PET-OMat-S (machine-learned potential) predicts that the (010) surface of Au9Sn (C2/m) (8.3 Å film) has a surface energy of 0.75 J m⁻².
r2SCAN+SOC gives the (110) surface of Au4Si (I-42m) (15.9 Å film) (remark: doubtful: it includes the strain energy of another functional's geometry) a surface energy of 0.94 J m⁻².
BEEF-vdW gives a (001)-oriented monoclinic Ag4Zn2Ga5 surface (C2/m) (6.3 Å film) (remark: doubtful: it includes the strain energy of another functional's geometry) a surface energy of 0.64 J m⁻².
DFT (r2SCAN) predicts that a (100)-oriented tetragonal TaMo2B2 surface (P4/mbm) (6.1 Å film) has a surface energy of 3.09 J m⁻².
DFT (PBEsol) gives a (100)-oriented tetragonal TiSiC2 surface (P-4m2) (7.9 Å film) a surface energy of 2.12 J m⁻².
optB88-vdW gives a (100)-oriented monoclinic Cs2CdAsH surface (P2_1/m) (7.2 Å film) (remark: doubtful: it includes the strain energy of another functional's geometry) a surface energy of 0.23 J m⁻².
HISS predicts that a (10-10)-oriented hexagonal Cu3Sn2Bi surface (P6_3/mmc) (3.6 Å film) (remark: doubtful: it includes the strain energy of another functional's geometry) has a surface energy of 0.48 J m⁻².
DFT (r2SCAN) gives a (10-10)-oriented NiAs-type cobaltous sulfide surface (11.4 Å film) a surface energy of 0.70 J m⁻².
PET-OMat-S (machine-learned potential) gives the (110) surface of inverse Heusler Mn2CoGa (F-43m) (4.0 Å film) a surface energy of 1.78 J m⁻².
r2SCAN+rVV10 gives a (100)-oriented tetragonal TaCo4Ga3 surface (I4/mmm) (8.2 Å film) a surface energy of 2.25 J m⁻².
DFT (PBEsol) gives the (11-20) surface of Pd3Ni4 (R3m) (3.9 Å film) a surface energy of 2.16 J m⁻².
MACE-MPA-0 (machine-learned potential) predicts that the (100) surface of Pt8Ge (I4/mmm) (12.4 Å film) has a surface energy of 1.60 J m⁻².
hybrid DFT (HSE06) predicts that a (110)-oriented orthorhombic Pt3Ni surface (Pmmm) (4.4 Å film) (remark: doubtful: it includes the strain energy of another functional's geometry) has a surface energy of 1.59 J m⁻².
hybrid DFT (HSE06) predicts that a (100)-oriented tetragonal NbVB surface (I4/mmm) (9.9 Å film) (remark: doubtful: it includes the strain energy of another functional's geometry) has a surface energy of 3.60 J m⁻².
r2SCAN+D3(BJ) gives a (010)-oriented monoclinic Ca2RhGeSn surface (C2/m) (4.4 Å film) (remark: doubtful: it includes the strain energy of another functional's geometry) a surface energy of 1.22 J m⁻².
SevenNet-0 (machine-learned potential) gives the (001) surface of SrTeO4 (C2/c) (4.1 Å film) a surface energy of 0.48 J m⁻².
PET-MAD-S 1.6 (machine-learned potential) predicts that a (001)-oriented surface of tetragonal indium monophosphide (InP) (P4_2/mnm) (14.6 Å film) has a surface energy of 0.71 J m⁻². Measurements on InP (F-43m) find a surface energy of 0.86 J/m² (single crystal, (110) face, indentation bend fracture).
DFT (PBEsol) gives a (110)-oriented monoclinic Ta3MoN4 surface (P2/m) (7.5 Å film) a surface energy of 2.47 J m⁻².
r2SCAN+rVV10 gives a (010)-oriented monoclinic FrRbCu2Te2 surface (Cm) (8.7 Å film) a surface energy of 0.50 J m⁻².
HSE12+SOC gives a (110)-oriented tetragonal IrRhGe4 surface (I4_1/amd) (6.2 Å film) (remark: doubtful: it includes the strain energy of another functional's geometry) a surface energy of 1.15 J m⁻².
SevenNet-0 (machine-learned potential) predicts that a (010)-oriented monoclinic LaSeO3F surface (P2_1/m) (3.7 Å film) has a surface energy of 0.43 J m⁻².
PET-MAD-S 1.6 (machine-learned potential) gives the (110) surface of Pb5S4Se (I4/m) (13.3 Å film) a surface energy of 0.30 J m⁻².
hybrid DFT (HSE06) gives a (001)-oriented orthorhombic Pd2In surface (Pnma) (16.5 Å film) (remark: doubtful: it includes the strain energy of another functional's geometry) a surface energy of 1.26 J m⁻².
DFT (r2SCAN) predicts that a (110)-oriented cubic ScNi2Sb surface (Fm-3m) (4.4 Å film) (remark: doubtful: it includes the strain energy of another functional's geometry) has a surface energy of 1.12 J m⁻².
hybrid DFT (HSE06) gives the (100) surface of Ti2CoIn (C2/m) (12.3 Å film) (remark: doubtful: it includes the strain energy of another functional's geometry) a surface energy of 1.74 J m⁻².
DFT (r2SCAN) gives a (11-20)-oriented rhombohedral Li4ZnN2 surface (R-3m) (9.0 Å film) a surface energy of 0.91 J m⁻².
DFT (PBEsol) predicts that a (100)-oriented tetragonal MnGa3 surface (P4_2/mnm) (6.2 Å film) (remark: doubtful) has a surface energy of 1.61 J m⁻².
DFT (r2SCAN) gives a (110)-oriented tetragonal NbRu2Al surface (P4/mmm) (8.7 Å film) a surface energy of 2.42 J m⁻².
BEEF-vdW predicts that a (110)-oriented monoclinic Cs2TaF2Br4 surface (C2/m) (18.3 Å film) (remark: doubtful: it includes the strain energy of another functional's geometry) has a surface energy of 0.11 J m⁻².
HSEsol gives a (010)-oriented monoclinic Mg2Zn3SSe4 surface (Cm) (4.0 Å film) (remark: doubtful: it includes the strain energy of another functional's geometry) a surface energy of 0.40 J m⁻².
WC gives a (110)-oriented tetragonal TaW2Mo surface (P4mm) (9.0 Å film) (remark: doubtful: it includes the strain energy of another functional's geometry) a surface energy of 3.33 J m⁻².
PET-OMat-S (machine-learned potential) predicts that the (110) surface of MnPt2Al (P4/mmm) (4.0 Å film) (remark: not the ground state) has a surface energy of 1.55 J m⁻².